Formula & Symmetry & Theory & Frequency of the highest optical mode at q = 0 neglecting LO–TO splitting [cm^-1] \\
\hline
Sr$_3$Au$_2$ & #148 & DFT (r2SCAN) & 132 \\
YAl$_3$C$_3$ & #194 & DFT (r2SCAN) & 854 \\